- B3-type Zn0.67Mg0.33O with Ca at 8.33% cation-site occupancy, stress-free, one quasi-random Zn28Mg16Ca4O48 cell: r²SCAN (remark: not checked against measurements) energy relative to the wurtzite phase 31.7 meV per formula unit
- (Li, P)-codoped AlN in the rocksalt structure (12.5% and 12.5% of cation sites, respectively), stress-free, one quasi-random Al36Li6P6N48 cell: r²SCAN+rVV10 (remark: this method missed its lab check) energy relative to the wurtzite phase 206.4 meV per formula unit
- P-substituted zinc blende AlN (8.33% of anion sites), stress-free, Al48P4N44 cell: HSE06 on r²SCAN+rVV10 geometries (remark: not checked against measurements) energy relative to the wurtzite phase 47.8 meV per formula unit
- cubic zinc-blende AlN with 12.5% of the cations substituted by Li and 12.5% by Ta, stress-free, one quasi-random Al36Li6Ta6N48 cell: r²SCAN (remark: not checked against measurements) energy relative to the wurtzite phase -12.2 meV per formula unit
- ZnS in the flat-layer P6_3/mmc-type hexagonal structure (planarity imposed), 16.7% of cation sites occupied by Ca, stress-free, one quasi-random Zn40Ca8S48 cell: HSE06 on r²SCAN+rVV10 geometries (remark: not checked against measurements) energy relative to the wurtzite phase 235.7 meV per formula unit
- zinc-blende phase of Al0.67Sc0.33N in which silicon substitutes for 2.08% of the cations and carbon for 2.08% of the anions, stress-free, one quasi-random Al31Sc16SiCN47 cell: HSE06 on r²SCAN+rVV10 geometries (remark: not checked against measurements) energy relative to the wurtzite phase 103.3 meV per formula unit
- GaN in the flat-layer P6_3/mmc-type hexagonal structure (planarity imposed), 4.17% of cation sites occupied by Dy, stress-free, one quasi-random Ga46Dy2N48 cell: r²SCAN (remark: not checked against measurements) energy relative to the wurtzite phase 462.7 meV per formula unit
- zinc blende Al0.75Sc0.25N with C on 4.17% of the anion sites and O on 4.17% of the anion sites, stress-free, one quasi-random Al36Sc12C2N44O2 cell: GGA-PBEsol (remark: not checked against measurements) energy relative to the wurtzite phase 107.9 meV per formula unit